Calculated properties

Compound & Case & Method & Remark & Log10 of the desorption rate constant in s⁻¹ (200 °C) & Log10 of the desorption rate constant in s⁻¹ (300 °C) & Log10 of the desorption rate constant in s⁻¹ (400 °C) \\
\hline
MoO$_{2}$I adsorbate on the silicon-terminated (112) face of tetragonal-phase MoSi$_{2}$ & - & detailed balance with unit sticking on rev-vdW-DF2 & this method missed its lab check on binding energies; the surface itself rearranges & -33.8 & -24.6 & -18.2 \\
chd adsorbed on Ru(0001) & chd: 1,3-cyclohexadiene & detailed balance with unit sticking on optB88-vdW//rev-vdW-DF2 & the same calculation in rev-vdW-DF2 missed its lab check on binding energies & -6.4 & -2.1 & 0.8 \\
AlBr$_{3}$* on Mo(111) & - & detailed balance with unit sticking on rev-vdW-DF2 & this method missed its lab check on binding energies; some starts fell apart, so it may be short-lived & -26.8 & -19.2 & -13.9 \\